DFT results

Crystal & Space group & System & Method & Remark & Result \\
\hline
CsYTe$_{4}$ & P4/nbm, tetragonal & - & HSE & - & computed band gap 0.70 eV \\
LiGe$_{6}$(BF$_{4}$)N$_{6}$F$_{6}$ (0001) surface & P$\bar{3}$, trigonal & - & r2SCAN+rVV10 & - & semilocal ionisation energy 10.91 eV; semilocal electron affinity 10.00 eV \\
Ir$_{2}$AlSi & P4/mmm, tetragonal & - & r²SCAN & - & volume 13.4 Å³ per atom \\
AlVO$_{3}$ & R$\bar{3}$, rhombohedral & ion: Cu, by: interstitial, directions: 1 & a search for hops corrected in HSE06 (with a learned potential, which alone relaxed some or all structures) & here with no correction for the supercell's size & migration barrier for interstitial Cu along the easiest path, by HSE06 1.70 eV \\
Li$_{2}$SrBr$_{4}$ & Imma, orthorhombic & - & r2SCAN+U ΔSCF & - & Stokes shift of Eu²⁺ 0.36 eV \\
SrZr$_{4}$N$_{5}$ & R$\bar{3}$m, rhombohedral & - & GGA-PBEsol & - & density 6.84 g/cm³; energy above competing phases 6 meV/atom; states at Fermi level 0.29 per eV per atom \\
YCo$_{4}$B$_{2}$C (131) surface & Cmmm, orthorhombic & - & r²SCAN & - & surface energy 1.80 J/m² \\
Ta$_{2}$Co$_{3}$Ge & P6$_{3}$/mmc, hexagonal & - & r²SCAN & - & bulk modulus 220 GPa \\